Simulation summary

Formula & Space group & System & Functional & Remark & Substitution energy [eV] \\
\hline
BaAl4 & I4/mmm & Ga substituting for Al (5-fold site), under +1.5% of biaxial strain in the (001) plane, 1 in 20 & LDA & - & -0.36 \\
Hf2GaSb3 & P-4m2 & Ge substituting for Ga, 1 in 4 & PET-OMAD-S (machine-learned potential) & - & -0.05 \\
Sr$_{2}$Pd$_{2}$In & P$\bar{1}$, #2 & $\mathrm{Hg_{In}}$, 1 in 6 & GGA-PBEsol & - & 0.18 \\
magnesium tantalate (MgTa$_{2}$O$_{6}$) & P4$_{2}$/mnm, #136 & $\mathrm{Mo_{Ta}}$, 1 in 8 & LDA & doubtful: it includes the strain energy of another functional's geometry & 3.96 \\
Ta$_{2}$TiMoC$_{2}$ & P3m1, #156 & $\mathrm{Mn_{Ti}}$, 1 in 4 & SevenNet-0 (machine-learned potential) & - & 1.72 \\
HfSeS & P$\bar{3}$m1, #164 & $\mathrm{Bi_{Hf}}$ (next to 6 Se), 1 in 12 & MACE-MPA-0+D3(BJ) (machine-learned potential) & - & 4.20 \\
Ru$_{2}$Co$_{3}$Si$_{5}$ & P4/mmm, #123 & $\mathrm{Ir_{Co}}$ (14-fold site), 1 in 12 & GGA-PBEsol & - & 0.46 \\
Hf$_{3}$Ru$_{3}$As$_{2}$P & P3, #143 & $\mathrm{Sb_{As}}$ (next to 3 Hf and 6 Ru), 1 in 6 & GGA-PBEsol & - & 1.15 \\
NaCu$_{3}$TiSe$_{4}$ & P$\bar{4}$3m, #215 & $\mathrm{K_{Na}}$, 1 in 4 & PET-OMat-S (machine-learned potential) & - & 0.33 \\
zirconium carbosulfide MAX phase & P6$_{3}$/mmc, #194 & $\mathrm{Ti_{Zr}}$, 1 in 16 & PET-MAD-S 1.6 (machine-learned potential) & - & 0.53 \\
MgZnSe2 & R3m & Al substituting for Zn, 1 in 7 & SevenNet-0 (machine-learned potential) & - & -0.44 \\
Hf2ZrTa3N6 & P3m1 & O substituting for N (site 6 of 6), 1 in 24 & r2SCAN+rVV10 & - & -0.82 \\